Computed values

monoclinic (P21/c) ZrO2 with Sr on 6.25% of the cation sites and compensating vacancies on 3.12% of the O sites, clamped to the polar phase's (001) plane at +2% biaxial strain, in its own lowest orientation, one quasi-random Zr30Sr2O62 cell by DFT-LDA (remark: not checked against measurements) -> mean static permittivity (at fixed strain) 19.9, static permittivity normal to the film (at fixed strain, with its long axis in the film's plane and its twofold axis in the film's plane) 22.4, mean optical permittivity 5.14, lowest principal static permittivity (at fixed strain) 17.5, middle principal static permittivity (at fixed strain) 19.8, highest principal static permittivity (at fixed strain) 22.5
monoclinic (P21/c) ZrO2 with Ca on 3.12% of the cation sites, compensating vacancies on 1.56% of the O sites and uncompensated vacancies on 1.56% of the O sites, stress-free, one quasi-random Zr31CaO62 cell by hybrid DFT (HSE06) (remark: not checked against measurements) -> mean static permittivity (at fixed strain) 19.2, mean optical permittivity 4.62, lowest principal static permittivity (at fixed strain) 16.3, middle principal static permittivity (at fixed strain) 19.9, highest principal static permittivity (at fixed strain) 21.3
tetragonal HfO₂ in P42/nmc with Si at 3.12% of the cation sites and uncompensated O vacancies at 3.12% of the O sites, stress-free, Hf₃₁SiO₆₂ SQS supercell, one configuration by r2SCAN+rVV10 (remark: this method missed its lab check; the cell is held, and may deform if free; functionals disagree widely) -> mean static permittivity (at fixed strain) 74.1, lowest principal static permittivity (at fixed strain) 19.7, middle principal static permittivity (at fixed strain) 82.5, highest principal static permittivity (at fixed strain) 120.0
tetragonal (P42/nmc) ZrO2 with Sr on 3.12% of the cation sites and compensating vacancies on 1.56% of the O sites, clamped to the polar phase's (001) plane at -1% biaxial strain, in its own lowest orientation, one quasi-random Zr31SrO63 cell by r2SCAN+rVV10 (remark: this method missed its lab check) -> mean static permittivity (at fixed strain) 47.0, static permittivity normal to the film (at fixed strain, with its fourfold axis in the film's plane) 63.3, lowest principal static permittivity (at fixed strain) 21.0, middle principal static permittivity (at fixed strain) 51.0, highest principal static permittivity (at fixed strain) 69.1